With HSE06 on r²SCAN geometries, we obtain for an O atom (bonded to 2 In and 1 Ga; 3.34 Å from the defect) at an O vacancy (charge 0; the missing O was bonded to 1 In and 2 Ga; nearest metals Ga at 1.6 Å, Ga at 1.6 Å, In at 2.3 Å, Ga at 3.5 Å and Ga at 3.8 Å) in amorphous In-Ga-Zn oxide (In:Ga:Zn = 2:3:1) (remark: such values missed their lab check; a learned potential made the glass) a quadrupole coupling C_Q of ¹⁷O of -3.39 MHz.

With r²SCAN on HSE06 geometries, we obtain for a complex of a N-on-O substitution and a S-on-O substitution in monoclinic hafnium(IV) oxide (space group P21/c, #14) (charge 0, spin 1/2, on the O site with 4 Hf at a mean 2.20 Å and the O site with 3 Hf at a mean 2.08 Å, about C1 symmetry, nucleus: O with 4 Hf at 2.14 to 2.25 Å, 2.61 Å from the atom with the most spin) (remark: this charge is never the stable one; in a test radical the isotropic part was over 25% off the all-electron value) an isotropic ¹⁷O hyperfine coupling a of -9.66 MHz and an axial ¹⁷O hyperfine coupling b (A∥ = a + 2b) of -4.31 MHz.

Calculations on a complex of a Si-on-In substitution and an In monovacancy in zincblende indium monophosphide (space group F-43m, #216) (charge -1, spin 1/2, about C1 symmetry, nucleus: Si with 4 P at 2.24 to 2.33 Å, part of the defect, 4.98 Å from the atom with the most spin) with HSE06 hybrid DFT (remark: the isotropic part lacks core polarization) yield an isotropic ²⁹Si hyperfine coupling a of 0.66 MHz and an axial ²⁹Si hyperfine coupling b (A∥ = a + 2b) of -0.11 MHz.

Calculations on a surface Si atom (bonded to 2 Si and 4 Ti, and to C of the adsorbate; 0.1 Å above the adsorbate-free surface's top heavy atom; one of 2 alike) beside intact adsorbed C2H2 on bare (001) surface of C54-TiSi2 (0.64 nm⁻² coverage) with r²SCAN+rVV10 (remark: the thin slab distorts; the surface is metastable, as it has a lower form) yield a shortest bond length Si-Si of 2.59 Å, a longest bond length Si-Si of 2.60 Å, a shortest bond length Si-Ti of 2.62 Å, a longest bond length Si-Ti of 2.94 Å and a bond length Si-C (to the adsorbate) of 1.87 Å.